Computed values

amorphous Ga-Zn-O with Ga:Zn = 1:1, 36 Zn atoms, non-defective cell, melt-quench realization 3 by r2SCAN with semicore states (remark: such values missed their lab check; a learned potential made the glass) -> ⁶⁷Zn C_Q magnitude averaged over all sites 23.9 MHz, mean absolute ⁶⁷Zn quadrupolar coupling constant C_Q over the 31 sites coordinated by 4 O atoms 23.2 MHz, mean absolute ⁶⁷Zn quadrupolar coupling constant C_Q over the 3 sites coordinated by 5 O atoms 12.3 MHz
non-crystalline In–Ga–Zn oxide with [In]:[Ga]:[Zn] = 3:2:1, Zn atom (bonded to 4 O at 1.93 to 2.02 Å) (the lower in coupling of 2 such), non-defective cell, melt-quench realization 7 by r2SCAN with semicore states (remark: such values missed their lab check; a learned potential made the glass) -> ⁶⁷Zn quadrupolar coupling constant C_Q 19.6 MHz
amorphous Al2SiO5 network, reaction Si-O + HCl → Si-Cl + H-O of one molecule with one Si-O bond, mean value for 2 representative bonds by rev-vdW-DF2 on r2SCAN+rVV10 geometries (remark: barely checked against measurements; a learned potential made the glass; probably about 0.2 eV too low, to judge by coupled cluster on molecules; the search is unsure in glasses with a metal; many such bonds gave no path; the molecule may have easier ways to react; at some sites it includes a lasting rearrangement of the glass) -> TS energy (relative to the isolated molecule and bare glass) 2.03 eV
CdTe, I dopant on a Te site, charge +1, atom: Cd with 3 Te at 2.79 to 2.80 Å and 1 I at 3.11 Å, 3.1 Å from the defect by r2SCAN -> ground-state Bader charge of Cd 0.62 e, Bader charge difference Δq of Cd (defective minus pristine crystal) 0.02 e